One H2O molecule in amorphous SiO_x (x = 1.5) in a supercell of composition Si$_{44}$O$_{66}$ was studied in rev-vdW-DF2 on r2SCAN+rVV10 geometries (remark: not checked against measurements; the glass is a bond-switching model), where its median E$_a$ for permeation (highest transition state on the easiest route through the glass vs. the free gas, n = 5 cells) equals 0.37 eV and its median diffusion barrier over 5 cells (highest point on the lowest-barrier path through the glass, relative to the lowest-energy site) equals 0.95 eV.
Within rev-vdW-DF2//r2SCAN+rVV10, the reaction O-H* + Ru(EtCp)(NC4H4) → O-Ru(EtCp)* + pyrrole (Ru(EtCp)(NC4H4) = (ethylcyclopentadienyl)(pyrrolyl)ruthenium) on hydroxylated monoclinic ZrO2(-111), with 4.5 bridging OH per nm² (1.33 nm² cell) (remark: r2SCAN+rVV10 missed its lab check on barriers; a higher saddle may lie on the way; a lower path may exist) is found to have an activation energy from the adsorbed state of 1.62 eV and an apparent activation energy relative to the separated reactants of 0.20 eV.
Within PBEsol (partly with r2SCAN force constants) + T-matrix and Boltzmann transport, La$_{Al}$ in wurtzite AlN (direction-averaged value for charge-neutral defects) (remark: the same calculation in r2SCAN missed its lab check; from a small supercell, whose images affect the defect strongly) is found to have a κ$_L$ at 300 K with 1 × 10¹⁷ defects/cm³ of 309 W m⁻¹ K⁻¹, a lattice thermal conductivity (LTC) with 1 × 10^18 defects/cm^3 at T = 300 K of 290 W m⁻¹ K⁻¹, a phonon thermal conductivity at 300 K and a defect density of 1 × 10¹⁹ cm⁻³ of 223 W m⁻¹ K⁻¹, a lattice contribution to the thermal conductivity at 300 K with 1 × 10²⁰ defects per cm³ of 98.9 W m⁻¹ K⁻¹ and a lattice thermal conductivity at 300 K for a defect concentration of 1 × 10²¹ cm⁻³ of 25.1 W m⁻¹ K⁻¹.
Within r2SCAN+rVV10 with HSE06 band edges, Pb$_{In}$ in ZB InAs (remark: this method missed its lab check) is found to have a highest stable defect charge state of 1 e and a lowest charge state that is stable of 0.00 e.